crystal & system & functional & remark & result \\
\hline
O dangling bond (backed by one Si) near the interface of SiO2 on Si(110) & 5.8 Å into the a-SiO$_{2}$ from interface 1 & HISS & one site in one model; one charge is only metastable; the same calculation in HSE06 missed its lab check & thermodynamic transition level ε(0/-1) relative to the Si valence band maximum -0.14 eV \\
vacant Si site near the boundary between Si$_{3}$N$_{4}$ and a Si(001) substrate & depth 5.5 Å in Si (interface 2), site coordinated by 4 Si & r2SCAN meta-GGA & one site in one model; one charge is only metastable; the same calculation in HSE06 missed its lab check & thermodynamic transition level ε(0/-1) relative to the Si valence band maximum 0.78 eV; thermodynamic transition level ε(-1/-2) relative to the Si valence band maximum 1.05 eV \\
vacant Si site near the boundary between Si$_{4}$O$_{5}$N$_{2}$ and a Si(001) substrate & depth 5.0 Å in Si (interface 2), site coordinated by 4 Si & r2SCAN meta-GGA & one site in one model; one charge is only metastable; the same calculation in HSE06 missed its lab check & thermodynamic transition level ε(+2/+1) relative to the Si valence band maximum -0.28 eV \\
O vacancy with added 2 H near the interface of HfO2 on Si(001) & 0.3 Å into the amorphous HfO2 from interface 1, the upper (001) face of Si against HfO2 & HSE06 hybrid DFT & one site in one model; a metastable level; the passivant doesn't stay bonded at the defect; its depth differs with its charge; this method missed its lab check & thermodynamic transition level ε(+4/+3) relative to the Si valence band maximum 0.06 eV \\